First-principles data

Within HSE06 with spin–orbit coupling, the interface of Ge with GaSb0.1875As0.8125, pseudomorphic on GaAs(110) is found to have a valence-band offset (Ge minus GaSb0.1875As0.8125) of 0.269 eV, a calculated band gap E_g of Ge of 0.711 eV and a calculated band gap E_g of GaSb0.1875As0.8125 of 1.04 eV.
Within a dielectric-dependent hybrid with spin–orbit coupling, the interface of PbTiO3 with NaSb0.5Ta0.5O3, pseudomorphic on CaTiO3(001) is found to have a valence-band offset (PbTiO3 minus NaSb0.5Ta0.5O3) of 2.17 eV, a calculated band gap E_g of PbTiO3 of 2.17 eV and a calculated band gap E_g of NaSb0.5Ta0.5O3 of 5.59 eV.
Within HSE06 with spin–orbit coupling, In0.375Ga0.625N/Al0.5625Ga0.4375N on ZnO(0001) (remark: this method failed a lab check: barrier for holes) is found to have a valence-band offset (In0.375Ga0.625N minus Al0.5625Ga0.4375N) of 0.567 eV.
Within a dielectric-dependent hybrid with spin–orbit coupling, the interface of LaInO3 with SrSnO3, pseudomorphic on LaInO3(001) is found to have a valence-band offset (LaInO3 minus SrSnO3) of 0.650 eV, a calculated band gap E_g of LaInO3 of 4.78 eV and a calculated band gap E_g of SrSnO3 of 3.94 eV.
the interface of β-Al0.25In0.25Ga1.5O3 with β-In0.5Al0.5GaO3, pseudomorphic on β-Al0.25In0.25Ga1.5O3(−201) was studied in a dielectric-dependent hybrid with spin–orbit coupling (remark: this method failed a lab check: barrier for holes), where its valence-band offset (β-Al0.25In0.25Ga1.5O3 minus β-In0.5Al0.5GaO3) equals -0.251 eV.
Within HSE06 with spin–orbit coupling, the interface of MgSe with Al0.375In0.625P, pseudomorphic on AlAs0.625Sb0.375(110) is found to have a valence-band offset (MgSe minus Al0.375In0.625P) of -1.35 eV, a calculated band gap E_g of MgSe of 3.54 eV and a calculated band gap E_g of Al0.375In0.625P of 1.88 eV.
the interface of Ga0.75Al0.25N with Ga0.875In0.125N, pseudomorphic on GaN(10−10) was studied in HSE06 with spin–orbit coupling (remark: this method failed a lab check: barrier for holes), where its valence-band offset (Ga0.75Al0.25N minus Ga0.875In0.125N) equals -0.307 eV.
the interface of AgNbO3 with KNbO3, pseudomorphic on Ba0.5Pb0.5TiO3(001) was studied in a dielectric-dependent hybrid with spin–orbit coupling, where its valence-band offset (AgNbO3 minus KNbO3) equals 0.670 eV, its calculated band gap E_g of AgNbO3 equals 2.27 eV and its calculated band gap E_g of KNbO3 equals 2.93 eV.